DFT results

With a study of an altermagnet's splitting in HSE06 (with r²SCAN+U's k-mesh correction), we obtain for NiO (space group P63/mmc) (remark: from a coarse k-mesh) an average altermagnetic spin splitting (HSE06) of 0.100 eV.
With DFT (r2SCAN), we obtain for calcium indium sulfide (CaIn2S4) (space group P3m1) a mass per unit volume of 3.73 g/cm3, a decomposition energy ΔE_d (compound minus competing phases) of 34 meV per atom and a cohesive energy of 3.89 eV/atom. In experiments on CaIn2S4 (spinel, Fd-3m), the density is 4.1 g/cm³.
With r²SCAN+rVV10, we obtain for ZrSeS (space group P-3m1) a mass per unit volume of 4.62 g/cm3, a decomposition energy ΔE_d (compound minus competing phases) of 0 meV per atom and a cohesive energy of 5.60 eV/atom.
With r²SCAN+rVV10, we obtain for VOF2·H2O (space group Cm) a maximum local magnetic moment of 0.72 μB, a saturation magnetic polarisation J_s of 0.00 T and an energy change from FM to the most stable non-FM ordering of -30 meV per magnetic atom.